Calculated properties

## α-Al2O3, N replacing O (NO), charge state -1
DFT-r2SCAN results
shortest N–Al distance around N (×2): 1.82 Å
radial force constant kr between N and each of its 2 nearest Al neighbours: 13.8 eV/Å²
3rd to 4th shortest N–Al interatomic distance: 1.89 Å
k_stretch(N–Al) for the 3rd–4th nearest Al: 8.1 eV/Å²